Calculated properties

| compound | symmetry | case | method | result |
|---|---|---|---|---|
| AuAlS2 (gold aluminum sulfide) | R-3m | (11-20)-oriented surface, 12.3 Å film | r2SCAN | mean nearest-neighbour distance 2.308 angstrom; film thickness t from the outermost nuclear positions 10.87 angstrom; shortest interatomic contact 2.265 angstrom |
| intermetallic La6Co2Pd | P-31m | (11-20)-oriented surface, 7.0 Å film | r2SCAN+rVV10 | work function Φ 2.76 eV |